Computed values

Si–O bond cleavage in Si(OH)F$_{2}$-OSiH$_{3}$ (a cluster model of SiO$_{2}$) by H$_{3}$PO$_{4}$ in aqueous solution, 1 extra explicit H2O, 1 M etchant, associative mechanism
functional: ωB97M-V/SMD//B3LYP-D4
remark: this method missed its lab check
electronic energy of the product complex relative to the isolated reactants: -27.8 kJ/mol

fluorinated rutile SnO2(110), with 9.3 F per nm², reaction Sn* + 4 F* + 2 PMe3(g) → Sn vacancy + SnF4(PMe3)2(g) at a top Sn atom (originally bonded to 5 O and 1 F), 1.29 nm² cell
functional: HSE06-D3(BJ)//r2SCAN+rVV10
remark: not checked against measurements; sensitive to the slab's thickness
net reaction energy per atom removed: 3.14 eV

O-vacancy–F complex near the interface of Al-doped HfO$_{2}$/SiO$_{2}$ on Si(001), 0.5 Å into the amorphous SiO2 from interface 2, the first interface of SiO2 with HfO2
functional: DFT-r2SCAN
remark: one site in one model; one charge is only metastable; includes a wider rearrangement of the stack; the same calculation in HSE06 missed its lab check
E$_{t}$ − E$_{v}$ (+1/0), Si: 1.90 eV

the gas-phase dissociation W(C2H4)(CO)5⁻ (in loosely held pieces) → W(CO)5⁻ + C2H4
functional: ωB97M-V//ωB97X-D3(BJ)
remark: not checked against measurements
D(0 K): 0.03 eV